DFT results

When Ir self-diffusion along the coincidence interface of Ir(111) with two sheets of graphene (commensurate 13:16 surface cells, θ = 13.9°, ε(graphene) = -0.5%, -0.5%) is calculated with RPBE+D4 (remark: the same calculation in r2SCAN missed its lab check; an idealized interface), the migration barrier of the Ir vacancy (along [-101]) is 2.40 eV, the migration barrier of the Ir vacancy (along [1-21]) is 2.40 eV, the migration barrier of the Ir self-interstitial (along [-101]) is 0.57 eV and the migration barrier of the Ir self-interstitial (along [1-21]) is 0.57 eV.

When iridium self-diffusion along the Σ9 (221) symmetric grain boundary ([1-10] tilt axis) in fcc iridium is calculated with RPBE (remark: the same calculation in r2SCAN missed its lab check), the migration barrier of the Ir vacancy (along [1-10]) is 1.28 eV, the migration barrier of the Ir vacancy (along [11-4]) is 1.38 eV, the migration barrier of the Ir self-interstitial (along [1-10]) is 1.37 eV and the migration barrier of the Ir self-interstitial (along [11-4]) is 1.75 eV.

We ran RPBE on Ir self-diffusion along the coincidence interface of Ir(111) with Ti(0001) (16:13 surface cells in registry, relative rotation 13.9°, titanium strained by 2.7% and 2.7%) (remark: the same calculation in r2SCAN missed its lab check; an idealized interface; metastable, as the host can rebuild around the defect; the interface's composition is only metastable; a lower structure of the clean boundary exists) and found that its migration barrier of the Ir vacancy (along [-101]) is 1.93 eV, its migration barrier of the Ir vacancy (along [1-21]) is 1.93 eV, its migration barrier of the Ir self-interstitial (along [-101]) is 0.91 eV and its migration barrier of the Ir self-interstitial (along [1-21]) is 0.91 eV.